We ran RPBE on monoclinic Ag$_{2}$CO$_{3}$ [C2/m, #12] (keeping the Na$_{2}$CO$_{3}$ lattice) and found that its electron effective mass is 0.45 m_e. We ran PBE+D3 on rock-salt AgCl [Fm-3m] and found that its electron effective mass is 0.27 m_e. In the lab, AgCl (Fm-3m) shows an electron mass of 0.43 m_e (polaron). We ran r²SCAN on α-Ag$_{3}$VO$_{4}$ (under biaxial strain of -1.5% in the (001) plane) and found that its electron effective mass is 1.42 m_e. We ran GGA-PBEsol on orthorhombic YAlO$_{3}$ (-2% [001] uniaxial strain) (remark: doubtful) and found that its electron effective mass is 2.15 m_e. We ran GGA-PBEsol on rhombohedral CdZrO$_{3}$ [R3c, #161] ((10$\bar{1}$0) biaxial strain, ε$_{∥}$ = +1%, ε$_{⊥}$ = 0) and found that its electron effective mass is 0.40 m_e. We ran r²SCAN on GaAlS3 [R32] and found that its electron effective mass is 0.46 m_e. When BaSrHf2O6 [P4/mmm] (+2% equibiaxial strain in (001)) is calculated with GGA-PBEsol, the electron effective mass is 0.50 m_e. When Hf3GeO8 [Pmm2] is calculated with GGA-PBE, the electron effective mass is 0.46 m_e. We ran GGA-PBE on monoclinic NaOH (under biaxial strain of -2% in the (001) plane) and found that its electron effective mass is 0.49 m_e. We ran GGA-PBE on trigonal GeSi$_{3}$ [P3m1, #156] ((0001) biaxial strain, ε$_{∥}$ = +2.4%, ε$_{⊥}$ = 0) and found that its electron effective mass is 0.12 m_e. We ran GGA-PBE on hexagonal ZrSiC$_{2}$ [P6$_{3}$mc, #186] and found that its electron effective mass is 0.24 m_e. When trigonal Mo$_{2}$SeS$_{3}$ [P3m1, #156] (under biaxial strain of +1.6% in the (0001) plane) is calculated with LDA, the electron effective mass is 0.59 m_e. We ran LDA on monoclinic Sn$_{4}$S$_{2}$SeTe [Pm, #6] and found that its electron effective mass is 0.28 m_e. When rhombohedral CaPbSe$_{2}$ [R$\bar{3}$m, #166] is calculated with WC, the electron effective mass is 0.19 m_e. We ran GGA-PBE on rutile GeO$_{2}$ and found that its electron effective mass is 0.21 m_e. We ran GGA-PBE on orthorhombic Ba$_{2}$SrHfTi$_{2}$O$_{9}$ [Cmmm, #65] and found that its electron effective mass is 0.68 m_e. We ran GGA-PBEsol on tetragonal BaTiO$_{3}$ (+1% [001] uniaxial strain) and found that its electron effective mass is 0.63 m_e. Experiment gives unstrained BaTiO3 (P4mm) an electron mass of 6.5 m_e. We ran GGA-PBEsol on ZnO [F-43m] (+1.8% shear strain between [001] and [110]) and found that its electron effective mass is 0.11 m_e. Experiment gives unstrained ZnO (wurtzite, P63mc) an electron mass of 0.28 m_e (isotropic). We ran GGA-PBEsol on rhombohedral In$_{2}$GaAlO$_{6}$ [R3, #146] and found that its electron effective mass is 0.22 m_e. When SnSi5Ge6 [P-4m2] is calculated with GFN1-xTB (tight binding) (remark: doubtful: the gap is so narrow that the bands may be inverted), the electron effective mass is 0.35 m_e. We ran r²SCAN on gaspéite (NiCO$_{3}$) (-1% [11$\bar{2}$0] uniaxial strain) (remark: doubtful) and found that its electron effective mass is 4.84 m_e. We ran SCAN on Y2ScAlO6 [P4/mmm] and found that its electron effective mass is 0.51 m_e. We ran GGA-PBEsol on orthorhombic CaAl$_{2}$HfO$_{6}$ [Imm2, #44] (uniaxial ε_[100] = +2.4%, ε$_{⊥}$ = 0) and found that its electron effective mass is 1.07 m_e. When monoclinic Mg$_{2}$GeSnN$_{4}$ [Pc, #7] (under biaxial strain of +2% in the (001) plane) is calculated with GGA-PBE, the electron effective mass is 0.18 m_e.